First-principles data

DFT-r2SCAN run on VNbO5 (P4/nmm) finished: net moment = 0.0 μB per atom